DFT results

PBEsol on r²SCAN geometries run on Ta₂AlC (P6₃/mmc, no. 194), indium substituting for carbon (remark: not checked against measurements) finished: heat of solution of indium (references: bulk In, diamond-phase carbon) = 9.36 eV
r²SCAN run on NbAl₃ (niobium trialuminide) (I4/mmm, no. 139), tantalum substituting for niobium, rich limits from the elemental reference phases or the onset of spontaneous vacancy formation, neglecting secondary compound phases (remark: not checked against measurements) finished: solution energy of Ta under Nb-rich conditions, relative to bulk Ta = 0.43 eV, solution energy of Ta under Al-rich conditions, relative to bulk Ta = -1.49 eV
r²SCAN run on TaC (Fm-3m), La on Ta's site (remark: not checked against measurements) finished: solution energy of La relative to bulk La and bulk Ta = 4.19 eV
RPBE on r²SCAN geometries run on Nb₂N (niobium subnitride) (P3̄1m, no. 162), sodium substituting for niobium, rich limits from the elemental reference phases or the onset of spontaneous vacancy formation, neglecting secondary compound phases (remark: not checked against measurements) finished: solution energy of Na under Nb-rich conditions, relative to bulk Na = 2.61 eV, solution energy of Na under N-rich conditions, relative to bulk Na = 1.39 eV
PBEsol on r²SCAN geometries run on TiTaN₂ (I4₁/amd, no. 141), interstitial niobium atom, atomically ordered alloy (remark: not checked against measurements; it pushes an atom of Ti off its site) finished: heat of solution of Nb from bulk niobium = 8.60 eV
r²SCAN run on OsAl (Pm3̄m, no. 221), molybdenum substituting for osmium (remark: not checked against measurements) finished: solution energy of Mo relative to bulk Mo and bulk Os = 0.89 eV
PBEsol on r²SCAN geometries run on NbC (columbium carbide) (Fm3̄m, no. 225), lanthanum substituting for niobium (remark: not checked against measurements; the ideal crystal is unstable in this method; may not be converged with the cell's size) finished: solution energy of La relative to bulk La and bulk Nb = 4.14 eV
r²SCAN+rVV10 on rescaled r²SCAN geometries run on Ta₂C (ditantalum carbide) (P3̄m1, no. 164), F bound to the C vacancy, F coordination: 6 Ta, incl. E_f(V_C) vs. elemental C, F source: F₂ gas (remark: not checked against measurements) finished: energy of solution ΔE_sol (ZPE not included) = 1.52 eV, solution energy including r2SCAN zero-point energy = 1.53 eV
r²SCAN run on amorphous Ga₂O₃ with one added Mg atom, defect charge +2, EF at mid-gap, mean over cells (lowest-energy site in each) (remark: not checked against measurements; a learned potential made the glass) finished: insertion energy relative to bulk Mg = -4.97 eV, dissolution energy with respect to a free Mg atom = -6.68 eV
RPBE on r²SCAN geometries run on WSi₂ (tungsten silicide) (I4/mmm, no. 139), bismuth substituting for tungsten (remark: not checked against measurements; may not be converged with the cell's size) finished: solution energy of Bi relative to bulk Bi and bulk W = 7.50 eV
PBEsol on r²SCAN geometries run on interstitial Ta atom in fluorinated silicate glass (SiOF) containing 7% F, defect charge +1, EF at mid-gap, mean over cells (lowest-energy site in each) (remark: not checked against measurements; the glass is a bond-switching model) finished: insertion energy relative to bulk Ta = 3.73 eV, dissolution energy with respect to a free Ta atom = -5.20 eV
PBEsol on r²SCAN geometries run on an extra Ru atom in amorphous WO3, charge +2, Fermi level at mid-gap, mean over cells' lowest sites (remark: not checked against measurements; a learned potential made the glass; the glass settled further in some cells; this method may prefer other sites) finished: insertion energy relative to bulk Ru = -0.29 eV, dissolution energy with respect to a free Ru atom = -8.05 eV
RPBE on r²SCAN geometries run on TaN (tantalum(III) nitride) (P6̄2m, no. 189), cadmium substituting for tantalum, most stable of the symmetry-inequivalent sites (remark: not checked against measurements; may not be converged with the cell's size) finished: solution energy of Cd relative to bulk Cd and bulk Ta = 4.11 eV
r²SCAN run on Pd₂Si (dipalladium silicide) (P6̄2m, no. 189), cobalt substituting for silicon, most stable of the symmetry-inequivalent sites (remark: not checked against measurements) finished: solution energy of Co relative to bulk Co and bulk Si = 2.05 eV
PBE0-D3(BJ) on r²SCAN+rVV10 geometries run on Y₂O₃ glass, one triplet O2 molecule, min.-energy site, 1 cell, d(center–nearest atom) = 1.03 Å in pristine glass, min. contact d(O···Y) = 2.47 Å (remark: not checked against measurements; a learned potential made the glass; bonds of the glass change; the search can miss sites where the gas takes an electron or reacts; the gas is partly an ion, which semilocal DFT favours; some of the gas's spin passes to the glass; another electronic state may be lower) finished: insertion energy (from the gas phase, negative when bound) = 0.74 eV
PBEsol on r²SCAN geometries run on Ni₂Al₃ (P3̄m1, no. 164), potassium substituting for nickel (remark: not checked against measurements) finished: solution energy of K relative to bulk K and bulk Ni = 6.41 eV
optB86b-vdW on r²SCAN geometries run on Ni₃Si (trinickel silicide) (Pm3̄m, no. 221), calcium substituting for nickel (remark: not checked against measurements) finished: solution energy of Ca relative to bulk Ca and bulk Ni = 2.66 eV
optB86b-vdW on r²SCAN geometries run on RhSi (rhodium monosilicide) (Pnma, no. 62), osmium substituting for silicon, rich limits from the elemental reference phases or the onset of spontaneous vacancy formation, neglecting secondary compound phases (remark: not checked against measurements) finished: solution energy of Os under Rh-rich conditions, relative to bulk Os = 2.71 eV, solution energy of Os under Si-rich conditions, relative to bulk Os = 4.28 eV
RPBE on rescaled r²SCAN geometries run on Ni₂Si (dinickel silicide) (Pnma, no. 62), He bound to the Si vacancy, He coordinated by 10 Ni, vacancy formation energy included, He referenced to He gas and removed Si to elemental Si (remark: not checked against measurements) finished: energy of solution ΔE_sol (ZPE not included) = 3.95 eV, solution energy including r2SCAN zero-point energy = 4.03 eV
optB86b-vdW on r²SCAN geometries run on Ti2N (P42/mnm), K on Ti's site, rich limits set by the pure elements or spontaneous vacancies, ignoring other compounds (remark: not checked against measurements) finished: solution energy of K under Ti-rich conditions, relative to bulk K = 6.55 eV, solution energy of K under N-rich conditions, relative to bulk K = 4.38 eV
DD-PBE0 on r²SCAN geometries run on one extra Ni atom in amorphous SiC:H containing 42% H, defect charge -1, EF at mid-gap, mean over cells (lowest-energy site in each) (remark: not checked against measurements; the glass is a bond-switching model) finished: dissolution energy with respect to a free Ni atom = -1.84 eV
PBEsol on r²SCAN geometries run on amorphous Ta₅₀C₂₅N₂₅ with one added Mo atom, initial guess: largest voids, structure relaxed, mean across sites (remark: not checked against measurements; a learned potential made the glass; an estimate, as the glass settled further at some sites; the glass settled further at some sites) finished: insertion energy relative to bulk Mo = -0.07 eV
optB86b-vdW on r²SCAN geometries run on HfC (hafnium(IV) carbide) (Fm3̄m, no. 225), silver substituting for hafnium, rich limits from the elemental reference phases or the onset of spontaneous vacancy formation, neglecting secondary compound phases (remark: not checked against measurements) finished: solution energy of Ag under Hf-rich conditions, relative to bulk Ag = 6.79 eV, solution energy of Ag under C-rich conditions, relative to bulk Ag = 5.37 eV
RPBE on rescaled r²SCAN geometries run on Os (osmium) (P6₃/mmc, no. 194), interstitial carbon atom, energetically preferred site, surrounded by 6 Os, C chemical potential set by diamond (remark: the same calculation in r2SCAN missed its lab check on heats of solution) finished: energy of solution ΔE_sol (ZPE not included) = 2.92 eV